DFT results

The (103) surface of BaIrSi₃ [I4mm] was studied in GGA-PBE, where its γ_surf equals 0.93 J/m².